Computed values

monoclinic Ca2N4TaY (P2/m, No. 10); r2SCAN shifted to the HSE06 gap; refractive index at 44° from [001] at a wavelength of 589 nm: 3.27; refractive index at 589 nm in a direction 25° from the a axis: 3.65; refractive index n_b at 589 nm: 3.68
Na2CoTeO6 (Cc); r2SCAN+U; magnitude of the Co spin magnetic moment with spin-orbit coupling: 0.96 μB
Ir2CuB2 (I4/mmm); r2SCAN; Re ε_r at 633 nm wavelength: 15; imaginary part of the dielectric constant at a wavelength of 633 nm: 21
rhombohedral RhS8Sb3 (R-3m, No. 166); r2SCAN+rVV10; bulk modulus B: 39 GPa